DFT results

At the RPA@PBEsol level, Ti<sub>2</sub>CoMg (F-43m, #216) (remark: doubtful: it includes the strain energy of another functional's geometry) shows a formation energy per atom of 0.2 eV atom⁻¹. According to DFT (PBEsol), Ca<sub>3</sub>ZnO (Pm-3m, #221) has a ν (Hill average) of 0.224, a v<sub>L</sub> (polycrystal) of 5.603 km s⁻¹, a transverse sound velocity v<sub>t</sub> of the polycrystalline aggregate of 3.340 km s⁻¹ and a Θ<sub>D</sub> (elastic) of 395.0 K.